First-principles data

## hafnium tantalum chromium carbide HfTa₂CrC₄ [No. 12]
MACE-MPA-0 (machine-learned potential) results
incompressibility: 291 GPa

## HgGaSbSe [No. 160]
SevenNet-l3i5 (machine-learned potential) results
incompressibility: 34 GPa

## Y₄SnPTe₂ [No. 10]
SevenNet-0 (machine-learned potential) results
incompressibility: 63 GPa

## Mg2ZrTiN4 [P2/m]
SevenNet-0 (machine-learned potential) results
incompressibility: 201 GPa